Calculated properties

Q: What does DFT (LDA) give for SbVAs2F2 (P-6m2) (-4.5% biaxial strain in the (0001) plane)?
A: The N(E) within ~0.2 eV of EF is 0.432 states/eV per atom.

Task: estimate the DFT (r2SCAN) result for TiCo (Pm-3m) (under 12 GPa).
Answer: N(E) within ~0.2 eV of EF 0.631 states/eV per atom, Fermi-surface average of vF 4.270 10⁵ m/s and spin polarisation in the vicinity of the Fermi level 66.93 %

Q: What does PBE+U give for Eu2Sr3Sn2P6 (Pbam)?
A: The atomic volume is 27.1 Å3/atom.

Q: What does DFT (r2SCAN) give for Sc7AlN8 (Fmm2)?
A: The orientationally averaged effective hole mass (harmonic average) is 0.381 m_e.

Q: What does PBE+U give for AgNiAlF6 (P321)?
A: The total magnetic moment per atom is 0.22 μB/atom.

Task: estimate the DFT-PBEsol result for MgZnSSe (P3m1) (+2.4% biaxial strain in the (0001) plane, other dimensions held).
Answer: average distance from each atom to its closest neighbor 2.417 angstrom, distance from selenium to the closest atom in its first coordination shell 2.498 angstrom and maximum first-shell Se–neighbour separation r_max 2.627 angstrom

Task: estimate the PBE+D3 result for PbHgSSe (Pmm2) (under 1.5 GPa) (remark: doubtful).
Answer: N(E) within ~0.2 eV of EF 0.220 states/eV per atom and Fermi-surface average of vF 7.063 10⁵ m/s

Q: What does hybrid DFT (HSE06) give for a two-dimensional crystal of Bi4Se3Te3 (in the unit cell of Bi4S3Te3)?
A: The electron affinity (EA) is 4.52 eV.